Computed values

the transition state of the gas-phase ligand exchange TaH3Cp2 + AlCl3 → TaH3CpCl + AlCpCl2, singlet path, step 2 of 2 | ωB97X-D3(BJ) | modulus of the imaginary frequency ω‡: 72 cm⁻¹ | Hirshfeld partial charge summed over the first reactant's atoms: 0.19 e
second transition state in the aqueous cleavage of the Hf-O bond of Hf(OH)3-OZr(OH)3 (a cluster model of doped or mixed HfO2) by HF with H3O⁺, 3 further explicit waters, etchant at 1 mol/L, its parts already together, a path on which the metal first binds the new group; at this point: 2 H transfers | B3LYP-D4/C-PCM | modulus of the imaginary frequency ωi: 688 cm⁻¹
first-order saddle point on the gas-phase protolysis pathway from Ta(CH₃)₃Cl₂ + HBr to Ta(CH₃)₃BrCl + HCl, on the singlet surface | ωB97X-D3(BJ) | modulus of the imaginary frequency ω‡: 244 cm⁻¹ | Hirshfeld partial charge summed over the first reactant's atoms: 0.01 e
TS-2 of aqueous H₂O₂ attack, O–O bond preserved, cleaving the Zr–O bond in Zr(OH)₂F-OZr(OH)₃, a ZrO₂ cluster model, 3 further explicit waters, etchant at 1 mol/L, a path on which the metal first binds the new group; at this point: H transfer | B3LYP-D4/C-PCM | modulus of the imaginary frequency ωi: 598 cm⁻¹
the transition state of the gas-phase ligand exchange GaH(CH3)2 + AlH3 → GaH2(CH3) + AlH2(CH3), singlet path, step 2 of 2 | ωB97X-D3(BJ) | modulus of the imaginary frequency ω‡: 205 cm⁻¹ | Ga···Al separation in the additional bonding contact between the reactants: 2.80 Å | Ga-Al Mayer bond order (extra bond between the reactants): 0.23 | Hirshfeld partial charge summed over the first reactant's atoms: 0.08 e
first transition state for In–O bond cleavage in In(OH)₂(H₂O)-OIn(OH)₂(H₂O) (In₂O₃ cluster model) by H₃PO₄ in water, 3 further explicit waters, etchant at 1 mol/L, a path on which the metal first binds the new group; at this point: In-O forms | B3LYP-D4/C-PCM | modulus of the imaginary frequency ωi: 70 cm⁻¹
first-order saddle point on the gas-phase protolysis pathway from BHCl₂ + H₂ to BH₂Cl + HCl, on the singlet surface | ωB97X-D3(BJ) | modulus of the imaginary frequency ω‡: 950 cm⁻¹ | B···H separation in the additional bonding contact between the reactants: 1.47 Å | B-H Mayer bond order (extra bond between the reactants): 0.18 | Hirshfeld partial charge summed over the first reactant's atoms: -0.13 e
the transition state of the gas-phase protolysis TaCp(CO)4 + N2H4 → Ta(NH2NH)(CO)4 + CpH, singlet path | ωB97X-D3(BJ) | modulus of the imaginary frequency ω‡: 1088 cm⁻¹ | Hirshfeld partial charge summed over the first reactant's atoms: -0.16 e